First-principles data

| crystal | symmetry | case | method | result |
|---|---|---|---|---|
| Al5Si | P-62m | (10-10) surface, 16.9 Å film | HSE12s | work function φ 4.1 eV |
| tetragonal AlPd$_{4}$Sr$_{2}$Zn$_{3}$ | No. 115 | aluminum-site indium, site fraction 1/4 | r2SCAN | DOS near E$_{F}$ (about ±0.4 eV) 0.395 states/eV per atom |